DFT results

Within Boltzmann equation in PET-OMat, on a structure that the potential relaxed and DFT didn't, Mg2MnF6 (P42/mnm) (temperature: 300) (remark: without scattering by spins) is found to have a κph,b (300 K, MLIP + BTE) of 7.57 W/m-K and a lattice contribution to the c-axis thermal conductivity at 300 K from Boltzmann transport theory with a machine learning potential (MLP) of 8.07 W/m-K.

Within Boltzmann equation in PET-OMat, on a structure that the potential relaxed and DFT didn't, ε-titanium(II) oxide (temperature: 300) (remark: without scattering by electrons or spins; metallic, and in good metals electrons carry most of the heat; the lattice part leaves out scattering by electrons, so may be too high) is found to have a κph,b (300 K, MLIP + BTE) of 41.59 W/m-K and a lattice contribution to the c-axis thermal conductivity at 300 K from Boltzmann transport theory with a machine learning potential (MLP) of 55.35 W/m-K. Experimentally, TiO (cubic NaCl type, Fm-3m) has a thermal conductivity of 11 W/(m K).

GaO3V (P-1, #2) (temperature: 300) was studied in Boltzmann equation in PET-OMat, on a structure that the potential relaxed and DFT didn't (remark: without scattering by spins), where its κph,b (300 K, MLIP + BTE) equals 16.36 W/m-K and its lattice contribution to the c-axis thermal conductivity at 300 K from Boltzmann transport theory with a machine learning potential (MLP) equals 15.05 W/m-K.

Within Boltzmann equation in PET-MAD, on a structure that the potential relaxed and DFT didn't, BeRuSi (I4mm, #107) (temperature: 300, grain: 20) (remark: without scattering by electrons) is found to have a κph,b (300 K, MLIP + BTE) of 15.89 W/m-K, a lattice contribution to the c-axis thermal conductivity at 300 K from Boltzmann transport theory with a machine learning potential (MLP) of 19.69 W/m-K and a κl,avg (grain size 20 nm, 300 K, MLIP-BTE) of 7.24 W/m-K.